the reaction Mo(N(CH3)2)4* → Mo(N(CH3)2)3* + N(CH3)2* on Mo(110) precovered with 5.7 CH3 per nm² (1.75 nm² cell) was studied in r2SCAN+rVV10//rev-vdW-DF2 (remark: the same calculation in rev-vdW-DF2 missed its lab check on clean surfaces' barriers; any barrier to entering the layer is left out), where its ETS relative to the gas-phase reactant equals -0.36 eV.
Within rev-vdW-DF2, the reaction HI* → H* + I* on Ru(0001) precovered with 2.5 acac per nm² (1.59 nm² cell, acac: acetylacetonate) (remark: this method missed its lab check on clean surfaces' barriers; the layer rearranges into a higher form than its reference, and a lower one may exist; a lower path, on which other bonds change too, may exist; any barrier to entering the layer is left out; the saddle is mainly another motion than the bond's breaking) is found to have an ETS relative to the gas-phase reactant of -0.02 eV.
the decomposition of surface-bound RhCl(PF3)2 to surface-bound Rh(PF3)2 and Cl on Rh(211) already carrying 5.6 Cl adatoms per nm² (1.78 nm² cell) was studied in r2SCAN+rVV10//rev-vdW-DF2 (remark: the same calculation in rev-vdW-DF2 missed its lab check on clean surfaces' barriers; the saddle has no imaginary mode on a rigid slab; the slab's lower magnetic state isn't used), where its ETS relative to the gas-phase reactant equals -3.15 eV.